Compound & Symmetry & Method & Result \\
\hline
HfSc$_{2}$YP$_{4}$ & P2/m, monoclinic & r²SCAN & stiffness matrix element C$_{46}$ 20.8 GPa \\
Ca2Pt2Cu & Immm & r²SCAN & magnitude of C$_{Q}$(Cu) 30.4 MHz; position of the highest-frequency peak in the copper NQR spectrum 16.0 MHz \\
Ag2MnS3 & Cc & r²SCAN & D(E$_{F}$) 0.39 per eV per atom \\
Mg$_{4}$YCa & F$\bar{4}$3m, cubic & r²SCAN & bulk modulus B 38 GPa \\